* amorphous Ta59Ba23Si18 oxide: r2SCAN+rVV10 (remark: a learned potential made the glass) mean Born charge of Ba 2.84 e, mean Born charge of O -2.22 e, mean Born charge of Si 3.63 e, mean Born charge of Ta 5.55 e
* FeSiB glass (atomic ratio Fe:Si:B = 81:6:13): DFT-r2SCAN (remark: a learned potential made the glass) mass density (ρ) 7.235 g/cm^3, average atomic coordination 12.284, average bond distance 2.511 Å, formation energy relative to the pure elements 0.017 eV/atom
* amorphous GeSiTeSe (atomic ratio Ge:Si:Te:Se = 42:14:27:17): r2SCAN+rVV10 (remark: a learned potential made the glass) mean Born charge of Ge 1.15 e, mean Born charge of Se -1.92 e, mean Born charge of Si 1.61 e, mean Born charge of Te -1.40 e
* amorphous Si78La22 oxynitride with 64% N: r2SCAN+rVV10 (remark: a learned potential made the glass) mass density (ρ) 3.842 g/cm^3, modulus of elasticity 135.280 GPa, average cation coordination number 4.612, average bond distance 1.997 Å, formation energy relative to the pure elements -1.912 eV/atom